Calculated properties

r2SCAN meta-GGA run on W5Si3 (I4/mcm), W5Si3-type structure, in tension along [001], other stresses relaxed finished: ε_trans (⊥ load, ⊥ [100]) at ε_axial = +1% = -0.2 %, ε_trans (⊥ load, ⊥ [100]) at ε_axial = +2.5% = -0.6 %, ε_trans (⊥ load, ⊥ [100]) at ε_axial = +5% = -1.2 %
r2SCAN+rVV10 run on AlN(0001), with three F for every four top Al atoms, surface Al atom (bonded to F and 3 N; 1.7 Å below the adsorbate-free surface's top heavy atom; one of 2 alike) beside intact adsorbed MoO2Cl2, coverage 1.00 per nm² (remark: the slab has an unscreened polarization field; a bond of the surface opens) finished: bond length d(Al-F) = 1.65 Å, Al-N bond length (min) = 1.90 Å, largest bond length d(Al–N) = 1.91 Å
HSE06-D3(BJ)//r2SCAN+rVV10 run on dimerized Ge(100)-(2×1) with one terminal Ge-Br bond per dimer atom, etch step (*Ge)2GeBr2 → the surface without it + GeBr2(g) (GeBr2 leaving; once the site has reacted with 1 Br2), lateral cell size: 1.28 nm² (remark: not checked against measurements; includes the strain of a crowded layer; one ligand starts as a bridge to another atom; other bonds change too) finished: reaction energy to the pre-desorption adsorbed state = 0.32 eV
CCSD(T)//ωB97X-D3(BJ) run on gas-phase reaction Sn(CH3)4 + HBr → Sn(CH3)3Br + CH4 finished: molar reaction enthalpy ΔrH at T = 298 K = -138.9 kJ mol⁻¹
DD-PBE0 on HSE06 geometries run on ordered Hf0.5Zr0.5O2 (Pc), complex formed by substitutional lanthanum on the zirconium site and an oxygen vacancy (La_Zr–V_O), polar orthorhombic phase, Hf and Zr in alternate (001) planes, charge 0, spin 1/2, on the O site with 1 Hf and 2 Zr at a mean 2.11 Å, about C1 symmetry, nucleus: Hf with 7 O at 2.03 to 2.26 Å, 3.51 Å from the atom with the most spin (remark: the isotropic part lacks core polarization) finished: ¹⁷⁷Hf Fermi contact hyperfine interaction = 22.2 MHz, ¹⁷⁷Hf anisotropic hyperfine parameter b (A∥ = a + 2b) = 0.70 MHz
HSE06 ΔSCF on r2SCAN+rVV10 geometries run on F- and NH-terminated amorphous Si3N4 (4.3 and 4.3 per nm², respectively), O atom (in C2H3O2; bonded to C; accepting an H bond from N) of reacted acetic acid (split into C2H3O2 (on Si) and H (on N)), coverage = 0.86/nm2 (remark: its lab check passed, but had no case like this; one small patch, and a learned potential made the glass; the surface is metastable, as it has a lower form; other products may be lower) finished: EB(O 1s) (adsorbate-free surface E_vac = 0, calibrated to one experimental line) = 537.07 eV
HSE06 hybrid DFT run on rock-salt magnesium oxide, complex formed by substitutional boron on the magnesium site and substitutional fluorine on the oxygen site (B_Mg–F_O), charge +1, spin 1/2, about Cs symmetry, nucleus: O with 6 Mg at 2.10 to 2.12 Å, 3.0 Å from the atom with the most spin finished: smallest-magnitude principal value of the ¹⁷O hyperfine tensor = -6.88 MHz, principal component of A(¹⁷O) with the second-largest magnitude = -6.89 MHz, largest-magnitude principal value of the ¹⁷O hyperfine tensor = -8.05 MHz, core-polarisation term of the isotropic ¹⁷O HFCC = -0.10 MHz
r2SCAN on HSE06 geometries run on HfO2 (Pca21), C on O's site next to F on O's site, charge 0, spin 1/2, on the O site with 3 Hf at a mean 2.10 Å and the O site with 4 Hf at a mean 2.18 Å, about C1 symmetry, nucleus: Hf with 6 O at 2.07 to 2.30 Å and 1 C at 2.23 Å, 2.23 Å from the atom with the most spin (remark: this charge is never the stable one; the electron may be partly the host's own; the isotropic part lacks core polarization) finished: ¹⁷⁷Hf Fermi contact hyperfine interaction = 85.8 MHz, ¹⁷⁷Hf anisotropic hyperfine parameter b (A∥ = a + 2b) = 13.1 MHz
PBE0-D3(BJ)/SMD//B3LYP-D4 run on Si-N bond scission by aqueous HF in Si(NH2)3-NH2 (a model cluster for Si3N4), 1 explicit waters beyond the reactants, c(etchant) = 1 mol/L, associative (remark: this method missed its lab check; the change with temperature is unreliable; ωB97M-V's Si-N barriers are far below those from measured etch rates) finished: lg(k/s⁻¹) per bond from Eyring theory at 80 °C and c(etchant) = 1 mol/L = 9.3
r2SCAN meta-GGA run on a-In-Zn-O (cation ratio In:Zn = 1:1), O atom (bonded to 2 In and 1 Zn; 3.18 Å from the defect) at interstitial H (charge +1; as a hydroxyl; nearest metals In at 2.6 Å, Zn at 2.6 Å, In at 2.6 Å, In at 2.7 Å and In at 3.2 Å) (remark: such values missed their lab check; a learned potential made the glass) finished: C_Q (e²qQ/h) of ¹⁷O = 5.15 MHz, η (EFG) = 0.35
r2SCAN+rVV10 run on unsupported 6-cation-layer slab model of the rutile (P42/mnm) TiO2 (110) surface, 2×1 cell, bare, 2 Y on Ti sites and 1 O vacancy per 38 Å² cell, dopants in the middle layers (remark: not checked against measurements) finished: average ECN of Y = 6.65, average bond length around yttrium = 2.303 Å, average Bader charge of Y = 2.24 e, distance between the two closest Y atoms = 4.02 Å, shortest Y–V_O distance = 1.48 Å, average change in bond vectors far from the dopants = 0.02 Å
optB88-vdW//rev-vdW-DF2 run on step Ru(acac)3* → Ru(acac)2* + acac* on the (0001) face of ruthenium precovered by 5.7 CO adsorbates per nm², 1.59 nm² cell, acac: acetylacetonate (remark: the same calculation in rev-vdW-DF2 missed its lab check on clean surfaces' barriers; the path may rise further; only an estimate, as no saddle converged) finished: Ea from the adsorbed reactant = 0.96 eV